At the scalar-relativistic Hartree-Fock level, an isolated pair of neutral C and La atoms (lowest electronic state found, relative to the separate atoms) (remark: not checked against measurements) shows an E<sub>int</sub> at R = 1 Å of 61.72 eV, an E<sub>int</sub> at R = 1.1 Å of 37.60 eV, an E<sub>int</sub> at R = 1.2 Å of 22.26 eV, an E<sub>int</sub> at R = 1.3 Å of 12.54 eV, an E<sub>int</sub> at R = 1.4 Å of 6.585 eV and an E<sub>int</sub> at R = 1.5 Å of 2.967 eV. According to detailed balance with unit sticking on optB88-vdW//rev-vdW-DF2, CH3OH adsorbed on Al-terminated γ-TiAl(110) (remark: the same calculation in rev-vdW-DF2 missed its lab check on binding energies) has a log10 of the rate constant for desorption in s⁻¹ at 200 °C of 8.7, a log10 of the rate constant for desorption in s⁻¹ at 300 °C of 9.9 and a log10 of the rate constant for desorption in s⁻¹ at 400 °C of 10.7. At the RPBE on r2SCAN+rVV10 geometries level, one bismuth atom on free-standing graphene with a double vacancy whose 4 edge atoms are replaced by nitrogen (remark: not checked against measurements) shows a ΔE‡ for passage through the sheet, relative to the landing site of 3.59 eV. According to PBE0-D3(BJ)//ωB97X-D3(BJ), the gas-phase dissociative ionization e⁻ + TaCl3(OtBu) → TaCl2(OtBu) + Cl⁺ + 2 e⁻ (remark: not checked against measurements) has a reaction threshold energy from thermochemistry at 0 K of 17.35 eV. At the DFT (PBEsol) level, a single Ru adatom at a B step (with a triangular microfacet), with Cu in every third site of its edge, of Ru(0001) (remark: functionals disagree on its spin; the added element's arrangement is assumed) shows a minimum Ru distance at the step's foot of 2.47 Å, a Bader partial charge at the base of the step of -0.06 e and a magnitude of the Hirshfeld spin moment at the step's foot of 0.00 μB. According to RPBE//r2SCAN+rVV10, the removal of one surface atom as CuI(g) on I-covered Cu(100) at a coverage of 11.8 I atoms/nm², starting from the clean surface (1.01 nm² cell) (remark: not checked against measurements; a rebuilt layer, which a real surface needn't reach; an upper bound; r2SCAN+rVV10's magnetism here may be an artefact) has an energy of removal at the most favourable site found, using surface ligands where any are needed of 1.39 eV. According to optB88-vdW//rev-vdW-DF2, transfer of CH<sub>2</sub>CHCCH<sub>2</sub> from adsorbed Rh(CH<sub>2</sub>CHCCH<sub>2</sub>) to the Rh(111) surface, leaving a Rh adatom (remark: the same calculation in rev-vdW-DF2 missed its lab check; the saddle has no imaginary mode on a rigid slab) has an E<sub>TS</sub> − E<sub>IS</sub>, with the adsorbed reactant as initial state of 0.33 eV. At the r2SCAN + spin-orbit coupling level, NiBe [Pm-3m] (remark: not checked against measurements; the lattice has imaginary phonons at 295 K in one or more functionals) shows a ρλ at constant λ of 7.65 ×10⁻¹⁶ Ω m².